r²SCAN run on AlC3V4 MAX phase, dilute limit of Br doping finished: heat of solution of Br on C's site = 4.98 eV, heat of solution of Br on C's site at saturation = 6.57 eV, change of volume by one atom of Br on C's site = 16.1 Å³
r²SCAN run on titanium vanadium carbide Ti2V2C3 in C2/m, dilute limit of Br doping finished: heat of solution of Br on C's site = 3.44 eV, heat of solution of Br on C's site at saturation = 5.25 eV, change of volume by one atom of Br on C's site = 14.6 Å³